Computed values

BaMn2BiSb (Cmcm) | r²SCAN | cell volume per atom 29.1 Å³/atom